Computed values

Crystal; System; Theory; Remark; Forward activation barrier from the adsorbed reactant [eV]
reaction Ru(cymene)* → Ru* + cymene* on Ru(0001); cymene: p-cymene; RPBE//rev-vdW-DF2; the saddle has no imaginary mode on a rigid slab; 1.83
CHNH(a) → CH(a) + NH(a) on the molybdenum (321) surface; -; rev-vdW-DF2; this method missed its lab check; 0.54